Formula	Symmetry	Method	Result
orthorhombic CdZn4Se4S	No. 44	r2SCAN	band gap's slope at 300 K (by thermal expansion) -0.09 meV/K; band gap's zero point shift (by thermal expansion) -18 meV; band gap's shift at 300 K (by thermal expansion) -32 meV
In7AlP8	F-43m	r2SCAN	band gap's slope at 300 K -0.36 meV/K; band gap's zero point shift -79 meV; band gap's shift at 300 K -149 meV; band gap's change from 0 to 300 K -70 meV; mean electronic permittivity 9.20
layered hexagonal MgMoN2	-	r2SCAN	band gap's slope at 300 K (by thermal expansion) -0.02 meV/K; band gap's zero point shift (by thermal expansion) -14 meV; band gap's shift at 300 K (by thermal expansion) -16 meV
orthorhombic Na3AlP2	No. 72	r2SCAN	band gap's slope at 300 K (by vibrations at a fixed lattice) -0.51 meV/K; band gap's zero point shift (by vibrations at a fixed lattice) -168 meV; band gap's shift at 300 K (by vibrations at a fixed lattice) -268 meV